Simulation summary

formula & space group & case & theory & remark & result \\
\hline
HfAc$_{2}$N$_{2}$O$_{2}$ & I4/mmm, tetragonal & - & DFT (PBEsol) & - & formation enthalpy -2.5 eV per atom \\
BiAu$_{2}$Ba$_{4}$P & Pmmm, orthorhombic & [001]–[010] shear strain: +3.38% & DFT (PBEsol) & doubtful: the gap is so narrow that the bands may be crossed or inverted & computed lowest direct band-gap energy E$_{dir}$ 0.577 eV \\